Simulation summary

Be3Zn3Se3Te2S [P31m, trigonal] by DFT-PBEsol => electron effective mass 0.45 m_e
BiInSe3 [R3m] by PBE+D3(BJ) (remark: doubtful) => electron effective mass 0.18 m_e
YLuO3 [R3c, rhombohedral] by DFT-PBE => electron effective mass 0.45 m_e
CdI2-type hafnium(IV) sulfide, two-dimensional crystal, 3-layer by PBE+D3(BJ) => electron effective mass 0.44 m_e